Simulation summary

NiCuAl₂ (P4/mmm, tetragonal)
functional: LDA
θD^el: 523.2 K

ZnSiN2 (P3m1)
functional: PBEsol
θD^el: 670.8 K